RbHg2InTe4 [I222, orthorhombic] by PET-OMAD-S+D3(BJ) (machine-learned potential) (remark: doubtful: it relaxed to a cell whose proportions differ from the given one's by over 8%) → formation energy per atom -0.31 eV atom⁻¹